Simulation summary

When Au4CoIn2Sn in Pmm2, #25 (on the lattice of Au4AgIn2Sn) is calculated with DFT-PBEsol, the N(E) within ~0.2 eV of E_F is 0.896 states/eV per atom, the spin polarisation in the vicinity of the Fermi level is -61.60 % and the maximum local spin moment is 1.838 Bohr magnetons.
When GeSiO4 in P21 (-1.5% biaxial strain in the (001) plane) is calculated with rigid-ion Morse (force field), the volume per atom is 17.3 Å³/atom.
We ran DFT-PBE on Ge3SnS8 in P-4m2, #115 (on the lattice of Hf3SnS8) and found that its N(E) within ~0.4 eV of E_F is 0.403 states/eV per atom.
We ran RPBE on cubic RbSnI3 and found that its ΔE_f is -1.06 eV per atom.
When Sc3In2N5 in I4/mmm, #139 (+1.5% biaxial strain in the (110) plane) is calculated with DFT-PBEsol, the lattice parameter a is 3.221 angstrom, the c-axis lattice parameter is 23.14 angstrom, the density is 6.013 g/cm3, the avg. NN distance r_NN is 2.237 angstrom, the shortest bond length from N to its first coordination sphere is 2.209 angstrom and the maximum first-shell bond length around nitrogen is 2.398 angstrom.
We ran vdW-DF on TaWSe4 in C2/m (+3% uniaxial strain along [001], other dimensions held) (remark: doubtful) and found that its N(E) within ~0.4 eV of E_F is 0.454 states/eV per atom.
We ran HSEsol on Na2LiFeF6 in P-3m1, #164 and found that its net magnetization is 0.50 Bohr magnetons per atom.
When Pb6SeS2Te3 in P31m, #157 (on the lattice of Hg6SeS2Te3) is calculated with DFT-PBE, the calculated energy gap is 0.00 eV.